CaLaMg4 in F-43m by r²SCAN => volume 28.3 Å³ per atom